Simulation summary

At the r2SCAN+rVV10 level, fcc Cu(111) grown on orthorhombic CrB(111) shows a W_sep of 3.44 J m⁻², a minimum atom–atom distance between film and substrate of 1.97 Å and a contact potential of -0.175 eV.

According to r2SCAN+rVV10, rhombohedral KPrO2(10-14) grown on trigonal SrSb2O6(10-12) has a W_sep of 1.10 J m⁻², a minimum atom–atom distance between film and substrate of 1.98 Å and an interface dipole potential step ΔV of -2.31 eV.

At the r2SCAN+rVV10 level, hexagonal Be(0001) grown on tetragonal CdZnTe2(100) [zincblende (110)] (remark: this method failed a lab check: work of separation) shows a W_sep of 0.621 J m⁻².

At the r2SCAN+rVV10 level, orthorhombic Si2N2O(110) grown on tetragonal Ba2ZrO4(110) shows a W_sep of 2.15 J m⁻², a minimum atom–atom distance between film and substrate of 1.62 Å and an interface dipole potential step ΔV of 2.09 eV.